[r2SCANh] rhombohedral Al3Bi3Cs2H3K (space group R3): energy of mixing from CsAlBiH and KAlBiH in the P3m1 structure = 4.345 meV/atom